Relaxed structures from a DFT study of these cases:
- S on Si's site with added H near the interface of HfO2/SiO2 on Si0.75Ge0.25(001) strained to Si
- S on Si's site near the interface of HfO2/SiO2 on Si0.75Ge0.25(001) strained to Si

They can include metastable forms and reference structures, such as a clean host or a free molecule. Learned potentials proposed many of the starting structures, and made any amorphous part.

A periodic cell (Ge22H5Hf33O130SSi99, net moment 1 μB), relaxed in r2SCAN:
290
Lattice="10.8885 0 0 0 10.8885 0 1.0626 -0.3853 38.1647" pbc="T T T"
O 2.848 2.795 0.077
O 8.318 8.162 0.124
Si 4.055 3.891 0.215
Si 9.484 9.296 0.194
Si 1.604 1.774 0.328
Si 2.01 7.085 0.292
Si 4.082 9.415 0.276
Si 7.215 7.004 0.4
Si 7.515 1.828 0.483
Si 9.158 3.598 0.482
Ge 2.842 0.085 1.54
Si 0.255 8.168 1.492
Si 8.527 0.078 1.633
Si 5.689 2.809 1.594
Si 3.082 5.535 1.637
Ge 5.6 8.207 1.628
Ge 8.318 5.417 1.729
Ge 0.079 2.781 1.765
Si 4.313 1.412 2.927
Ge 1.57 4.24 2.996
Si 9.822 6.82 2.956
Si 1.53 9.551 2.964
Ge 7.032 9.642 2.967
Si 6.923 4.122 3.125
Si 4.345 6.836 3.109
Si 9.777 1.32 3.174
Ge 8.419 8.189 4.345
Si 5.629 0.082 4.364
Si 8.351 2.744 4.417
Ge 2.953 2.768 4.351
Si 0.214 5.54 4.431
Si 2.921 8.232 4.366
Si 0.272 -0.017 4.468
Si 5.664 5.505 4.51
Si 1.609 1.397 5.793
Si 6.996 1.396 5.756
Si 4.274 4.138 5.784
Si 9.733 4.13 5.763
Si 1.579 6.884 5.755
Si 7.053 6.865 5.821
Si 9.758 9.546 5.776
Si 4.293 9.598 5.751
Ge 8.383 0.036 7.144
Ge 5.624 2.743 7.143
Si 0.223 2.77 7.122
Si 5.673 8.259 7.138
Si 2.973 0.069 7.171
Ge 2.927 5.52 7.161
Si 8.417 5.501 7.171
Ge 11.083 8.175 7.177
Si 9.8 1.391 8.514
Si 1.539 4.138 8.519
Ge 7.011 4.137 8.543
Si 4.332 6.9 8.515
Si 4.304 1.401 8.588
Si 9.729 6.826 8.602
Ge 1.581 9.59 8.559
Si 7.025 9.576 8.566
Si 11.071 0.03 9.946
Ge 8.427 2.721 9.923
Si 2.91 2.803 9.869
Si 11.112 5.476 9.944
Si 5.648 5.555 9.895
Si 8.367 8.213 9.949
Si 5.686 0.048 9.951
Ge 2.983 8.213 9.978
Si 1.61 1.395 11.192
Si 4.114 4.347 11.159
Si 7.155 1.259 11.346
Si 9.742 4.135 11.293
Si 1.553 6.845 11.333
Si 7 6.857 11.306
Si 4.375 9.605 11.334
Si 9.693 9.57 11.37
H 6.725 3.825 11.53
S 6.006 3.023 12.437
Ge 3.091 0.217 12.625
Ge 11.074 2.661 12.557
Ge 8.401 5.531 12.706
Si 2.916 5.553 12.732
Si 11.124 8.239 12.692
Ge 5.675 8.195 12.766
Si 8.326 -0.067 12.882
Ge 1.606 4.012 13.926
Si 1.712 9.634 13.878
Si 9.801 1.29 14.068
Si 9.809 6.87 14.102
Si 4.501 1.394 14.222
Si 7.068 4.117 14.164
Si 4.216 6.899 14.186
Ge 6.986 9.482 14.425
Si 10.949 5.182 15.242
Si 0.576 0.166 15.318
Si 2.711 2.427 15.273
Si 8.743 2.915 15.326
Si 5.8 5.711 15.428
Si 3.246 8.731 15.393
Si 5.011 10.379 15.51
Si 8.248 7.778 15.628
O 1.543 1.392 15.799
O 9.804 4.095 15.784
O 7.102 6.624 15.822
H 0.798 5.781 16.374
O 3.064 3.3 16.604
O 8.18 2.172 16.665
O 11.17 10.213 16.703
O 2.422 8.579 16.841
O 5.112 5.379 16.866
H 5.316 10.674 16.942
O 8.845 8.016 17.145
Si 1.242 9.329 17.689
O 6.475 3.53 18.048
Si 2.591 3.36 18.142
Si 7.857 2.693 18.165
O 10.022 5.879 18.178
O 1.066 3.952 18.261
Si 5.311 4.628 18.279
Si 9.752 7.464 18.38
O 11.17 8.239 18.402
O 9.226 3.437 18.663
O 2.682 1.88 18.763
O 3.828 4.201 18.813
Si 10.499 4.463 18.827
O 1.942 10.24 18.832
O 7.444 1.475 19.119
O 5.949 5.559 19.444
Si 2.052 0.728 19.685
O 8.97 7.703 19.81
O 11.438 1.25 20.049
O 6.654 10.051 20.145
Si 7.518 0.527 20.413
O 10.717 4.713 20.398
O 9.112 0.234 20.608
O 2.907 0.535 21.039
Si 6.378 5.17 20.962
Si 10.377 1.01 21.218
O 7.82 4.51 21.238
Si 9.179 7.968 21.4
Hf 5.986 8.779 21.473
O 5.273 4.14 21.59
O 6.373 6.641 21.67
O 10.352 8.931 21.749
O 7.056 1.198 21.801
O 3.237 5.735 21.824
Hf 9.7 4.439 21.999
O 4.136 8.208 22.045
O 10.019 2.394 22.063
O 7.841 8.552 22.228
O 2.842 3.117 22.321
Si 3.877 4.342 22.348
O 9.309 6.559 22.255
O 1.536 7.675 22.311
O 11.033 0.258 22.499
Si 3 7.162 22.531
O 5.379 10.256 22.735
Hf 3.134 1.01 22.944
O 11.278 4.793 23.31
Hf 0.68 9.212 23.286
Hf 7.566 6.616 23.5
O 2.572 9.931 23.453
Hf 6.566 0.829 23.691
O 4.89 1.936 23.74
O 1.579 1.793 23.893
O 3.828 4.575 24.007
O 6.455 4.985 23.98
Hf 10.423 1.517 24.12
O 8.846 4.842 24.117
O 8.396 1.96 24.165
O 3.332 7.183 24.207
O 5.864 7.593 24.204
Hf 1.833 3.807 24.332
Hf 4.425 9.172 24.286
O 11.449 7.808 24.821
Hf 10.417 6.013 24.894
O 10.623 10.58 24.896
O 8.717 7.433 24.95
O 6.207 10.127 25.05
Hf 5.024 5.899 25.144
O 3.703 0.316 25.216
Hf 7.489 3.584 25.173
O 10.988 3.051 25.418
O 1.366 5.459 25.627
O 6.567 1.651 25.703
Hf 4.528 2.178 25.875
O 2.704 2.991 26.059
O 5.573 3.99 26.092
Hf 2.143 7.296 26.17
O 3.702 8.751 26.189
O 6.687 6.252 26.482
O 3.746 6.003 26.668
O 8.589 9.752 26.682
O 9.778 5.977 26.769
Hf 6.805 -0.262 26.914
Hf 8.285 7.568 26.943
O 1.443 0.756 27.01
O 1.268 9.101 27.027
Hf 10.508 10.4 26.95
O 7.983 3.738 27.064
Hf 3.007 10.454 27.061
O 9.912 1.433 27.192
Hf 0.928 2.696 27.317
O 4.677 0.873 27.51
O 6.48 8.798 27.714
Hf 6.498 4.899 28.052
O 1.931 6.884 28.23
O 9.962 7.93 28.177
O 7.253 1.116 28.348
O 10.378 3.895 28.359
Hf 8.865 2.477 28.534
O 2.23 3.773 28.479
O 4.892 3.655 28.619
Hf 3.368 5.454 28.653
O 8.012 6.156 28.707
Hf 9.945 5.838 28.908
O 5.213 6.373 29.007
O 2.76 9.701 29.023
O 10.608 10.317 29.035
Hf 0.823 8.495 29.135
Hf 5.586 1.863 29.361
O 0.914 1.85 29.507
Hf 5.755 8.313 29.547
O 7.289 3.453 29.56
O 5.397 10.468 29.817
O 3.717 1.49 30.055
O 11.056 6.923 30.272
O 9.266 1.864 30.43
Hf 2.346 2.953 30.359
O 2.891 5.098 30.54
O 7.374 8.196 30.523
Hf 10.889 0.475 30.743
Hf 3.592 10.346 30.676
O 9.528 4.652 30.891
O 4.39 8.454 31.045
O 0.914 9.347 31.043
O 5.841 2.489 31.393
Hf 7.918 3.23 31.549
O 1.937 0.843 31.761
O 1.044 3.672 31.812
Si 10.566 4.49 32.11
Si 7.701 8.393 32.093
O 3.492 3.367 32.228
O 7.064 4.917 32.225
Hf 11.155 7.854 32.296
O 9.871 0.081 32.436
O 2.383 7.198 32.417
O 9.162 7.832 32.36
O 7.452 9.94 32.47
Hf 2.502 5.17 32.617
Si 4.824 2.587 32.669
O 7.795 1.694 32.786
O 11.224 5.799 32.778
O 6.489 7.579 32.906
O 3.203 9.825 32.856
O 4.254 1.105 33.044
Si 8.397 0.235 33.079
Si 2.74 0.463 33.148
O 4.714 5.93 33.096
Hf 4.045 7.938 33.114
O 9.742 3.576 33.21
Si 6.364 5.926 33.241
O 5.436 3.311 33.997
O 11.193 8.714 34.084
O 1.918 0.772 34.467
O 2.427 5.183 34.581
O 8.251 0.055 34.704
O 7.179 5.83 34.653
Si 9.968 3.428 34.87
O 3.406 7.598 34.971
O 11.497 2.879 35.205
O 8.777 2.501 35.412
O 9.63 4.908 35.412
O 9.253 7.466 35.391
O 3.479 2.542 35.477
Si 5.106 2.796 35.526
Si 10.752 8.135 35.516
Si 1.948 1.96 35.581
Si 8.483 6.056 35.609
Si 2.43 6.438 35.599
Si 7.795 1.233 35.711
O 6.183 1.562 35.67
O 11.811 6.97 35.883
O 5.442 3.801 36.77
O 10.814 9.216 36.759
O 1.856 1.278 37.049
O 2.846 5.873 37.069
O 7.872 5.988 37.113
O 8.124 0.773 37.216
H 5.798 9.602 37.235
H 10.724 3.65 37.332
O 4.03 7.931 37.965

A periodic cell (Ge22H5Hf33O130SSi99, net moment 1 μB), relaxed in r2SCAN:
290
Lattice="10.8885 0 0 0 10.8885 0 1.0626 -0.3853 38.1647" pbc="T T T"
O 2.848 2.757 0.063
O 8.317 8.124 0.116
Si 4.052 3.857 0.208
Si 9.479 9.263 0.189
Si 1.6 1.741 0.314
Si 2.005 7.051 0.28
Si 4.081 9.377 0.26
Si 7.211 6.97 0.392
Si 7.51 1.793 0.467
Si 9.152 3.561 0.467
Ge 2.838 0.046 1.519
Si 0.251 8.13 1.479
Si 8.519 0.043 1.618
Si 5.685 2.766 1.58
Si 3.074 5.498 1.622
Ge 5.594 8.171 1.617
Ge 8.312 5.376 1.717
Ge 0.074 2.745 1.751
Si 4.309 1.368 2.91
Si 9.819 6.778 2.938
Si 1.53 9.509 2.946
Ge 1.566 4.202 2.98
Ge 7.028 9.605 2.951
Si 6.921 4.071 3.109
Si 4.341 6.793 3.092
Si 9.773 1.28 3.156
Ge 2.947 2.725 4.329
Ge 8.414 8.147 4.321
Si 2.916 8.185 4.348
Si 5.625 0.036 4.35
Si 8.351 2.697 4.405
Si 0.211 5.499 4.415
Si 0.268 10.827 4.443
Si 5.656 5.449 4.485
Si 6.993 1.348 5.741
Si 9.738 4.086 5.748
Si 1.574 6.841 5.744
Si 4.29 9.542 5.732
Si 1.602 1.355 5.763
Si 4.265 4.091 5.768
Si 7.05 6.807 5.779
Si 9.758 9.499 5.751
Si 2.964 0.026 7.133
Ge 8.382 -0.023 7.12
Si 0.226 2.721 7.107
Ge 5.621 2.701 7.123
Si 8.42 5.468 7.14
Si 5.66 8.169 7.101
Ge 2.911 5.466 7.152
Ge 11.078 8.134 7.165
Si 4.294 1.343 8.547
Si 9.794 1.347 8.483
Si 1.532 4.086 8.524
Ge 7.018 4.11 8.501
Si 4.323 6.828 8.51
Si 7.028 9.465 8.499
Ge 1.579 9.559 8.535
Si 9.728 6.781 8.592
Si 5.697 -0.056 9.828
Si 11.066 -0.004 9.927
Ge 8.409 2.679 9.863
Si 2.944 2.768 9.862
Si 11.091 5.426 9.95
Si 5.65 5.475 9.892
Si 8.365 8.16 9.947
Ge 2.968 8.166 9.954
Si 7.018 1.287 11.196
Si 1.594 1.388 11.162
Si 4.253 4.179 11.219
Si 9.7 4.066 11.276
Si 1.54 6.814 11.323
Si 6.982 6.796 11.291
Si 4.405 9.545 11.276
Si 9.664 9.567 11.361
H 6.023 2.272 11.72
Ge 3.08 0.153 12.532
Ge 11.065 2.64 12.56
Ge 8.268 5.367 12.694
Si 2.982 5.516 12.664
Si 11.067 8.195 12.699
Si 8.266 0.037 12.798
Ge 5.682 8.161 12.754
Ge 1.577 4.082 13.867
Si 1.667 9.631 13.872
Si 9.732 1.344 14.079
Si 9.699 6.798 14.092
Si 4.205 6.875 14.168
S 6.224 2.14 14.338
Ge 6.993 9.535 14.349
Si 4.261 1.252 14.356
Si 7.047 4.135 14.436
Si 0.52 0.192 15.297
Si 2.582 2.543 15.303
Si 11 5.255 15.266
Si 3.187 8.677 15.376
Si 8.859 3.022 15.473
Si 5.792 5.812 15.526
Si 4.983 10.248 15.545
Si 8.231 7.858 15.635
O 1.475 1.437 15.778
O 10.03 4.086 15.942
O 6.987 6.847 15.936
H 0.907 5.933 16.315
O 2.997 3.382 16.623
O 11.173 10.234 16.69
O 8.366 2.201 16.799
O 2.379 8.548 16.833
O 5.059 5.472 16.939
H 5.277 10.575 16.97
O 8.887 8.095 17.128
Si 1.24 9.356 17.686
O 6.533 3.617 17.99
Si 7.9 2.769 18.236
Si 2.595 3.406 18.187
O 10.044 5.946 18.17
O 1.089 4.024 18.345
Si 5.335 4.664 18.304
Si 9.752 7.526 18.387
O 11.163 8.31 18.451
O 2.679 1.907 18.756
O 9.234 3.535 18.797
O 3.871 4.186 18.848
O 1.981 10.273 18.798
Si 10.518 4.556 18.88
O 7.399 1.588 19.196
O 5.971 5.577 19.478
Si 2.064 0.746 19.679
O 8.949 7.739 19.811
O 0.558 1.253 20.041
O 6.644 10.104 20.152
Si 7.512 0.575 20.436
O 10.741 4.859 20.442
O 9.11 0.278 20.586
O 2.916 0.556 21.035
Si 6.381 5.2 20.999
Si 10.379 1.038 21.209
O 7.82 4.541 21.282
Si 9.171 8.001 21.401
Hf 5.983 8.821 21.48
O 5.275 4.163 21.613
O 6.37 6.678 21.691
O 10.351 8.959 21.738
O 7.076 1.214 21.843
O 3.238 5.759 21.826
O 10.034 2.431 22.046
Hf 9.708 4.477 22.013
O 4.136 8.234 22.049
O 7.837 8.594 22.231
O 2.843 3.138 22.324
O 9.302 6.599 22.268
O 1.537 7.702 22.308
Si 3.873 4.366 22.356
O 11.019 0.283 22.495
Si 2.999 7.187 22.532
O 5.365 10.29 22.746
Hf 3.141 1.03 22.946
O 11.283 4.819 23.325
Hf 0.676 9.234 23.282
Hf 7.565 6.648 23.512
O 2.565 9.957 23.453
Hf 6.566 0.847 23.719
O 4.891 1.96 23.756
O 1.581 1.809 23.891
O 3.822 4.601 24.013
O 6.458 5.013 23.983
Hf 10.423 1.538 24.116
O 8.849 4.871 24.123
O 8.401 1.989 24.173
O 3.328 7.207 24.208
O 5.861 7.619 24.217
Hf 1.833 3.823 24.341
Hf 4.419 9.194 24.294
O 11.451 7.829 24.82
Hf 10.417 6.037 24.904
O 10.618 10.6 24.892
O 8.718 7.46 24.963
Hf 5.024 5.921 25.147
O 6.208 10.14 25.06
O 3.706 0.329 25.22
Hf 7.491 3.609 25.174
O 10.989 3.065 25.42
O 1.365 5.477 25.639
O 6.572 1.667 25.717
Hf 4.53 2.195 25.888
O 2.705 3.004 26.062
O 5.574 4.007 26.089
Hf 2.142 7.314 26.172
O 3.701 8.767 26.196
O 6.688 6.262 26.484
O 3.746 6.019 26.669
O 8.587 9.767 26.692
O 9.776 5.99 26.776
Hf 6.8 -0.255 26.927
Hf 10.507 10.415 26.947
O 1.441 0.768 27.005
Hf 8.281 7.582 26.954
O 1.264 9.112 27.029
O 7.984 3.751 27.067
Hf 3.005 10.468 27.067
O 9.911 1.447 27.193
Hf 0.924 2.707 27.318
O 4.681 0.877 27.514
O 6.481 8.8 27.716
Hf 6.495 4.906 28.051
O 1.933 6.899 28.233
O 9.955 7.937 28.188
O 7.256 1.122 28.356
O 10.377 3.905 28.361
Hf 8.863 2.487 28.536
O 2.227 3.782 28.477
O 4.891 3.652 28.605
Hf 3.362 5.463 28.65
O 8.006 6.162 28.711
Hf 9.938 5.844 28.914
O 5.209 6.373 29.006
O 2.753 9.713 29.026
O 10.605 10.326 29.03
Hf 0.817 8.503 29.136
Hf 5.586 1.871 29.36
O 0.911 1.856 29.5
Hf 5.751 8.311 29.547
O 7.284 3.46 29.56
O 5.398 10.466 29.813
O 3.717 1.494 30.051
O 11.057 6.923 30.272
O 9.266 1.873 30.431
Hf 2.345 2.955 30.354
O 2.895 5.098 30.537
O 7.369 8.184 30.521
Hf 10.886 0.479 30.74
Hf 3.597 10.349 30.675
O 9.521 4.657 30.889
O 4.386 8.453 31.042
O 0.899 9.349 31.044
O 5.836 2.493 31.39
Hf 7.914 3.231 31.55
O 1.933 0.843 31.752
O 1.038 3.674 31.802
Si 10.56 4.49 32.106
Si 7.694 8.388 32.09
O 3.484 3.362 32.226
O 7.057 4.918 32.218
Hf 11.147 7.853 32.294
O 9.864 0.08 32.427
O 2.375 7.197 32.412
O 9.155 7.828 32.359
O 7.444 9.938 32.452
Hf 2.495 5.168 32.61
Si 4.816 2.585 32.664
O 7.786 1.69 32.78
O 11.216 5.797 32.778
O 6.481 7.578 32.907
O 3.196 9.821 32.851
O 4.249 1.098 33.031
Si 8.389 0.23 33.067
Si 2.734 0.46 33.14
O 4.706 5.927 33.089
Hf 4.036 7.935 33.112
O 9.736 3.568 33.2
Si 6.356 5.924 33.236
O 5.43 3.304 33.993
O 11.185 8.707 34.083
O 1.909 0.764 34.456
O 2.422 5.168 34.571
O 7.168 5.821 34.648
O 8.242 0.04 34.688
Si 9.961 3.414 34.862
O 3.397 7.585 34.967
O 11.491 2.868 35.194
O 8.772 2.483 35.401
O 9.622 4.894 35.402
O 9.244 7.451 35.384
O 3.473 2.528 35.467
Si 5.1 2.781 35.519
Si 10.743 8.119 35.511
Si 1.941 1.949 35.573
Si 8.474 6.041 35.602
Si 2.421 6.421 35.59
Si 7.788 1.216 35.698
O 6.176 1.546 35.656
O 11.803 6.952 35.873
O 5.438 3.78 36.765
O 10.806 9.196 36.757
O 1.848 1.259 37.035
O 2.835 5.843 37.056
O 7.863 5.963 37.104
O 8.118 0.744 37.197
H 5.8 9.561 37.218
H 10.715 3.616 37.316
O 4.03 7.893 37.95

A periodic cell (Ge22H5Hf33O130SSi99, charge -1), relaxed in r2SCAN:
290
Lattice="10.8885 0 0 0 10.8885 0 1.0626 -0.3853 38.1647" pbc="T T T"
O 2.854 2.746 0.043
O 8.325 8.112 0.098
Si 4.057 3.846 0.216
Si 9.484 9.254 0.199
Si 1.607 1.732 0.322
Si 2.01 7.042 0.291
Si 4.083 9.367 0.268
Si 7.215 6.964 0.4
Si 7.517 1.782 0.477
Si 9.157 3.551 0.472
Ge 2.841 0.036 1.527
Si 0.255 8.121 1.489
Si 8.524 0.032 1.629
Si 5.689 2.749 1.583
Si 3.079 5.487 1.629
Ge 5.6 8.165 1.625
Ge 8.316 5.368 1.721
Ge 0.08 2.738 1.756
Si 4.315 1.356 2.918
Si 9.822 6.769 2.949
Ge 1.572 4.191 2.991
Si 1.534 9.502 2.957
Ge 7.035 9.594 2.966
Si 6.926 4.056 3.112
Si 4.348 6.783 3.099
Si 9.781 1.271 3.165
Ge 2.956 2.714 4.339
Ge 8.419 8.136 4.338
Si 5.631 0.029 4.364
Si 8.355 2.687 4.416
Si 0.214 5.489 4.425
Si 2.923 8.178 4.357
Si 5.662 5.435 4.488
Si 0.275 10.822 4.457
Si 1.575 6.838 5.749
Si 4.297 9.532 5.745
Si 1.614 1.35 5.778
Si 6.996 1.343 5.759
Si 4.271 4.084 5.778
Si 9.744 4.074 5.761
Si 7.05 6.787 5.788
Si 9.757 9.5 5.764
Si 2.985 0.028 7.15
Ge 8.384 -0.029 7.143
Si 0.228 2.706 7.122
Ge 5.623 2.698 7.142
Si 5.673 8.161 7.108
Si 8.417 5.447 7.154
Ge 2.913 5.464 7.153
Ge 11.08 8.133 7.172
Si 9.78 1.359 8.512
Si 1.536 4.08 8.527
Ge 7.032 4.083 8.534
Si 4.325 6.828 8.511
Si 7.012 9.47 8.521
Ge 1.584 9.563 8.537
Si 4.324 1.326 8.582
Si 9.725 6.775 8.591
Si 5.781 0.002 9.889
Si 11.064 -0.007 9.928
Ge 8.334 2.597 9.935
Si 2.95 2.767 9.861
Si 11.08 5.415 9.944
Si 5.652 5.478 9.884
Si 8.37 8.162 9.945
Ge 2.976 8.177 9.953
Si 1.595 1.388 11.16
Si 9.68 4.041 11.247
Si 4.231 4.21 11.243
Si 4.433 9.562 11.248
Si 1.512 6.837 11.305
Si 6.983 6.798 11.286
Si 6.837 1.435 11.389
Si 9.665 9.568 11.367
H 5.038 3.392 12.179
Ge 3.1 0.156 12.515
Ge 11.056 2.639 12.552
Si 2.937 5.568 12.646
Si 8.254 0.053 12.716
Ge 8.269 5.355 12.676
Ge 5.686 8.171 12.744
Si 11.062 8.203 12.692
Ge 1.576 4.087 13.848
Si 1.675 9.639 13.86
Si 9.714 1.326 14.055
Si 9.694 6.793 14.08
Si 4.201 6.885 14.153
Ge 7.019 9.558 14.318
Si 4.26 1.253 14.353
S 6.209 2.164 14.353
Si 7.053 4.144 14.439
Si 0.517 0.204 15.278
Si 2.582 2.546 15.283
Si 10.994 5.247 15.252
Si 3.199 8.69 15.362
Si 8.864 3.014 15.453
Si 5.791 5.821 15.509
Si 5.003 10.249 15.527
Si 8.221 7.867 15.612
O 1.467 1.452 15.775
O 10.03 4.08 15.949
O 6.973 6.864 15.94
H 0.897 5.927 16.306
O 2.997 3.387 16.612
O 11.178 10.248 16.684
O 8.374 2.2 16.795
O 2.39 8.559 16.829
O 5.061 5.476 16.933
H 5.292 10.571 16.956
O 8.883 8.095 17.12
Si 1.243 9.361 17.665
O 6.54 3.62 18.006
Si 7.907 2.769 18.222
Si 2.6 3.407 18.169
O 10.044 5.948 18.175
O 1.094 4.022 18.348
Si 5.335 4.667 18.289
Si 9.754 7.532 18.365
O 11.165 8.315 18.439
O 2.685 1.91 18.752
O 9.237 3.532 18.806
O 3.874 4.184 18.843
O 1.974 10.269 18.802
Si 10.522 4.555 18.864
O 7.413 1.589 19.194
O 5.962 5.581 19.477
Si 2.066 0.747 19.663
O 8.958 7.743 19.805
O 0.563 1.262 20.041
O 6.651 10.105 20.152
Si 7.521 0.577 20.429
O 10.745 4.855 20.434
O 9.115 0.272 20.594
O 2.917 0.56 21.028
Si 6.378 5.197 20.989
Si 10.386 1.038 21.204
O 7.818 4.547 21.289
Si 9.175 7.997 21.392
Hf 5.989 8.815 21.464
O 5.277 4.159 21.613
O 6.364 6.672 21.692
O 7.08 1.214 21.839
O 3.241 5.76 21.826
O 10.348 8.959 21.751
O 10.037 2.427 22.05
Hf 9.713 4.476 21.996
O 4.142 8.235 22.06
O 7.836 8.585 22.225
O 2.841 3.14 22.324
O 9.309 6.597 22.266
O 1.541 7.702 22.309
Si 3.875 4.365 22.352
O 11.033 0.283 22.491
Si 3.003 7.186 22.532
O 5.376 10.282 22.741
Hf 3.141 1.028 22.931
O 11.283 4.815 23.322
Hf 0.68 9.235 23.281
Hf 7.567 6.638 23.501
O 2.571 9.958 23.452
Hf 6.569 0.843 23.71
O 4.891 1.953 23.749
O 1.587 1.807 23.891
O 3.825 4.598 24.012
O 6.459 5.005 23.985
Hf 10.428 1.538 24.108
O 8.85 4.868 24.125
O 8.405 1.985 24.173
O 3.33 7.203 24.209
O 5.865 7.61 24.222
Hf 1.836 3.821 24.337
Hf 4.427 9.189 24.286
O 11.453 7.828 24.82
Hf 10.419 6.036 24.896
O 10.621 10.6 24.89
O 8.717 7.455 24.958
Hf 5.028 5.916 25.147
O 6.215 10.135 25.055
O 3.714 0.323 25.224
Hf 7.496 3.605 25.172
O 10.994 3.06 25.419
O 1.367 5.475 25.635
O 6.574 1.663 25.712
Hf 4.532 2.188 25.88
O 2.709 3.002 26.061
O 5.577 4.001 26.091
Hf 2.146 7.31 26.169
O 3.706 8.763 26.192
O 6.691 6.258 26.487
O 3.748 6.014 26.668
O 8.593 9.763 26.69
O 9.78 5.988 26.771
Hf 6.806 -0.256 26.921
Hf 8.286 7.577 26.949
Hf 10.514 10.412 26.944
O 1.448 0.764 27.003
O 1.27 9.109 27.028
O 7.988 3.747 27.065
Hf 3.012 10.463 27.065
O 9.918 1.443 27.194
Hf 0.93 2.703 27.316
O 4.686 0.876 27.513
O 6.483 8.801 27.714
Hf 6.5 4.901 28.051
O 1.939 6.897 28.231
O 9.96 7.934 28.186
O 7.262 1.12 28.352
O 10.383 3.903 28.357
Hf 8.87 2.485 28.536
O 2.232 3.78 28.474
O 4.896 3.653 28.611
Hf 3.367 5.46 28.65
O 8.012 6.158 28.71
Hf 9.944 5.841 28.912
O 5.214 6.373 29.005
O 2.761 9.71 29.027
O 10.612 10.323 29.028
Hf 0.822 8.499 29.137
Hf 5.592 1.868 29.361
O 0.918 1.854 29.498
Hf 5.755 8.311 29.545
O 7.291 3.456 29.56
O 5.406 10.469 29.815
O 3.721 1.492 30.047
O 11.064 6.918 30.268
O 9.274 1.87 30.427
Hf 2.351 2.954 30.353
O 2.9 5.095 30.535
O 7.372 8.18 30.518
Hf 10.893 0.475 30.739
Hf 3.604 10.348 30.678
O 9.529 4.654 30.885
O 4.392 8.452 31.04
O 0.903 9.344 31.043
O 5.84 2.491 31.388
Hf 7.921 3.228 31.552
O 1.938 0.837 31.749
O 1.043 3.669 31.8
Si 10.565 4.485 32.105
Si 7.7 8.382 32.087
O 3.49 3.359 32.223
O 7.061 4.915 32.214
O 9.161 7.821 32.35
Hf 11.155 7.85 32.301
O 9.869 0.076 32.423
O 2.382 7.192 32.41
O 7.452 9.932 32.448
Hf 2.501 5.164 32.614
Si 4.822 2.581 32.665
O 7.79 1.682 32.769
O 11.223 5.792 32.774
O 3.199 9.816 32.848
O 6.488 7.573 32.904
O 4.254 1.091 33.019
Si 8.395 0.224 33.067
Si 2.738 0.455 33.14
O 4.713 5.923 33.086
Hf 4.041 7.93 33.117
O 9.738 3.564 33.196
Si 6.363 5.918 33.237
O 5.436 3.297 33.993
O 11.184 8.706 34.082
O 1.913 0.758 34.453
O 2.432 5.167 34.569
O 7.175 5.816 34.645
O 8.247 0.036 34.685
Si 9.966 3.409 34.864
O 3.402 7.579 34.964
O 11.497 2.862 35.182
O 8.773 2.477 35.388
O 9.626 4.89 35.396
O 9.248 7.446 35.374
O 3.478 2.521 35.452
Si 5.106 2.775 35.525
Si 10.745 8.116 35.516
O 6.182 1.537 35.648
Si 1.946 1.942 35.577
Si 8.479 6.037 35.608
Si 2.426 6.415 35.598
Si 7.794 1.209 35.704
O 11.805 6.943 35.854
O 5.444 3.773 36.765
O 10.815 9.188 36.758
O 1.855 1.251 37.033
O 2.834 5.839 37.058
O 7.866 5.959 37.104
O 8.132 0.738 37.196
H 5.798 9.548 37.22
H 10.714 3.594 37.313
O 4.036 7.879 37.946
